1. NaCl-type gallium nitride: DFT (LDA) total energy per atom referenced to the wurtzite (B4) structure 354.1 meV/atom